[transition-state theory on rev-vdW-DF2//r²SCAN+rVV10] H-terminated Si0.5Ge0.5(100)-(2×1) (one H per dimer atom), reaction Ge-H* + HfCl4 → Ge-HfCl3* + HCl, 1.22 nm² supercell, gas pressure 10 Pa (remark: this method missed its lab check on sticking probabilities; one random arrangement of the alloy; with estimated vibrations): log10(k/s⁻¹) from the adsorbed state at 250 °C = 0.2
[transition-state theory on optB88-vdW//r²SCAN+rVV10] OH-terminated amorphous HfO2 (6.7 OH nm⁻²), reaction O-[C6H15Si]* + HfCp(NMe2)3 → O-Hf(C5H5)(NMe2)2* + [C6H15Si]NMe2 (HfCp(NMe2)3 = (cyclopentadienyl)tris(dimethylamido)hafnium) at a full inhibitor layer of butyl(dimethylamino)dimethylsilane (bound by SiMe2(nBu)(NMe2) + H* → SiC6H15* + C2H7N; 2.5 per nm²), less one molecule per cell,, 1.19 nm² supercell, gas pressure 10 Pa (remark: not checked against measurements; from a constrained structure, not a true saddle; one patch of a glass that a learned potential made; with estimated vibrations): log10(k/s⁻¹) from the adsorbed state at 250 °C = -27.4
[transition-state theory on rev-vdW-DF2//r²SCAN+rVV10] bare Cu(111), reaction [C4H9S]* + HfCp(NMe2)3 → NMe2* + [C4H9S]Hf(C5H5)(NMe2)2* (HfCp(NMe2)3 = (cyclopentadienyl)tris(dimethylamido)hafnium) at a full inhibitor layer of diethyl sulfide (bound by Et2S → C4H9S* + ½ H2; 2.7 per nm²), 1.48 nm² cell, gas at 10 Pa (remark: not checked against measurements; an unconfirmed saddle; with estimated vibrations): log10(k/s⁻¹) from the adsorbed state at 250 °C = -7.8
[transition-state theory on optB88-vdW//r²SCAN+rVV10] Si(100)-(2×1), with one Cl on each dimer atom, reaction PH2(tBu) → PH(tBu)* + H* (opening one of the surface's Si-Si bonds; PH2(tBu) = (tert-butyl)phosphine), 1.18 nm² cell, gas at 10 Pa (remark: r2SCAN+rVV10 missed its lab check on sticking probabilities; with estimated vibrations): log10(k/s⁻¹) from the adsorbed state at 250 °C = -2.8